Simulation summary

PET-OMAD-S+D3(BJ) (machine-learned potential) gives rhombohedral ordered SnS1.5Se0.5 [R-3m] a VRH shear modulus G of 30.30 GPa, a Young's modulus (Voigt–Reuss–Hill average) of 74.36 GPa, a c11 of 89.36 GPa, a c12 of 25.10 GPa, a c13 of 20.62 GPa and a c33 of 97.43 GPa.

MACE-MPA-0+D3(BJ) (machine-learned potential) gives monoclinic GeHfN2O [Cm] a VRH shear modulus G of 43.59 GPa, a Young's modulus (Voigt–Reuss–Hill average) of 111.4 GPa, a max. Γ phonon freq. (computed cell) of 773.9 1/cm, a Poisson's ratio (Hill) of 0.278, a longitudinal sound velocity v_l (polycrystalline) of 4.720 km/s and a polycrystalline transverse sound velocity of 2.618 km/s.